the product complex of the gas-phase ligand exchange ZnCl2 + AlH3 → ZnHCl + AlH2Cl (singlet) was studied in ωB97X-D3(BJ), where its Al-Cl bond distance (bond that forms during the reaction) equals 2.10 angstrom and its Mayer bond index of the Al-Cl bond that the reaction creates equals 1.16. gaseous AlCl⁺ (doublet, cation of: aluminium monochloride) was studied in ωB97X-D3(BJ), where its Al–Cl distance equals 2.018 angstrom. Within ωB97X-D3(BJ), the metathesis reaction Al(CH3)2Cl + Zn(C2H5)2 → Al(C2H5)(CH3)2 + Zn(C2H5)Cl in the gas phase is found to have a r(Al–Cl) of the reacting bond in the first reactant of 2.11 angstrom, an Al-Cl Mayer BO (reacting bond, reactant 1) of 1.14, a Hirshfeld partial charge on the Al atom of the first reactant of 0.58 e, a Zn–C bond length (reacting bond, second reactant) of 1.96 angstrom, a Mayer bond order of the reacting Zn-C bond in the second reactant of 0.97 and a charge on the zinc centre in the second reactant by Hirshfeld partitioning of 0.48 e. Within ωB97X-D3(BJ), the product complex of the gas-phase ligand exchange TiCl4 + Al(N(CH3)2)3 → Ti(N(CH3)2)Cl3 + Al(N(CH3)2)2Cl (singlet) is found to have an Al-Cl bond distance (bond that forms during the reaction) of 2.13 angstrom and a Mayer bond index of the Al-Cl bond that the reaction creates of 1.10. Within ωB97X-D3(BJ), the TS of the ligand exchange CrO2Cl2(g) + AlH3(g) → CrH(O)2Cl(g) + AlH2Cl(g) (via the spin-singlet route) is found to have an Al-Cl distance (forming bond) of 2.54 angstrom and a MBO(Al···Cl) for the bond being formed of 0.29. the reactant complex of the gas-phase ligand exchange MoO2Cl2 + AlH(CH3)2 → MoH(O)2Cl + Al(CH3)2Cl (singlet) was studied in ωB97X-D3(BJ), where its Al-Cl bond distance (bond that forms during the reaction) equals 3.83 angstrom and its Mayer bond index of the Al-Cl bond that the reaction creates equals 0.00. the reactant adduct in the vapor-phase ligand-exchange step VCl4 + Al(CH3)3 → V(CH3)Cl3 + Al(CH3)2Cl (spin multiplicity 2) was studied in ωB97X-D3(BJ), where its Al-Cl bond distance (bond that forms during the reaction) equals 2.66 angstrom and its Mayer bond index of the Al-Cl bond that the reaction creates equals 0.21. the TS of the ligand exchange GeCl4(g) + AlH3(g) → GeHCl3(g) + AlH2Cl(g) (via the spin-singlet route) was studied in ωB97X-D3(BJ), where its Al-Cl distance (forming bond) equals 2.44 angstrom and its MBO(Al···Cl) for the bond being formed equals 0.43. gaseous AlCl2(NMe2)⁻ (doublet, anion of: dichloro(dimethylamido)aluminium) was studied in ωB97X-D3(BJ), where its center-to-ligand Al-Cl separation equals 2.212 angstrom, its Al–N distance equals 1.833 angstrom, its Cl–Al–Cl valence angle equals 109 deg and its ∠Cl–Al–N equals 107 deg. the product complex for the gas-phase ligand-exchange reaction WO2Cl2 + AlI3 → WO2ClI + AlClI2 (singlet spin state) was studied in ωB97X-D3(BJ), where its Al-Cl bond distance (bond that forms during the reaction) equals 2.20 angstrom and its Mayer bond index of the Al-Cl bond that the reaction creates equals 0.81. an intermediate complex in the ligand exchange IrCl(CO)3 + AlH(CH3)2 → IrH(CO)3 + Al(CH3)2Cl in the gas phase (singlet spin state, has both the bonds the reaction breaks and those it forms, lies off the path) was studied in ωB97X-D3(BJ), where its Al-Cl bond distance (bond that forms during the reaction) equals 2.21 angstrom and its Mayer bond index of the Al-Cl bond that the reaction creates equals 0.88. Within PBE0-D3(BJ), gaseous AlCl3(py) (py: pyridine) is found to have a central-atom-to-ligand Al-Cl distance of 2.116 angstrom, a central-atom-to-ligand Al-N distance of 1.979 angstrom, an intrinsic atomic orbital (IAO) charge of the central Al atom of 0.97 e and a QTAIM atomic charge q(Al) at the central atom of 2.44 e. the protolysis reaction Al(CH3)2Cl(g) + HN(CH3)2(g) → Al(N(CH3)2)(CH3)2(g) + HCl(g) was studied in ωB97X-D3(BJ), where its r(Al–Cl) of the reacting bond in the first reactant equals 2.11 angstrom, its Al-Cl Mayer BO (reacting bond, reactant 1) equals 1.14, its Hirshfeld partial charge on the Al atom of the first reactant equals 0.58 e, its H–N bond length (reacting bond, second reactant) equals 1.01 angstrom and its Mayer bond order of the reacting H-N bond in the second reactant equals 0.98. Within ωB97X-D3(BJ), the product complex for the gas-phase ligand-exchange reaction MoO2Cl2 + AlH(CH3)2 → MoH(O)2Cl + Al(CH3)2Cl (singlet spin state) is found to have an Al-Cl bond distance (bond that forms during the reaction) of 2.36 angstrom and a Mayer bond index of the Al-Cl bond that the reaction creates of 0.45. Within ωB97X-D3(BJ), the product complex for the gas-phase ligand-exchange reaction Nb(CH3)3Cl2 + AlH3 → NbH(CH3)3Cl + AlH2Cl (singlet spin state) is found to have an Al-Cl bond distance (bond that forms during the reaction) of 2.11 angstrom and a Mayer bond index of the Al-Cl bond that the reaction creates of 1.12. the gas-phase silylation TS for Al(CH3)2Cl + SiH4 → Al(SiH3)(CH3)2 + HCl (via the spin-singlet route) was studied in ωB97X-D3(BJ), where its breaking aluminum–chlorine bond distance equals 2.48 angstrom, its Mayer bond order of the breaking Al–Cl bond equals 0.46, its breaking hydrogen–silicon bond distance equals 2.12 angstrom, its Mayer bond order of the breaking H–Si bond equals 0.20, its Al-Si distance (forming bond) equals 2.53 angstrom and its MBO(Al···Si) for the bond being formed equals 0.66.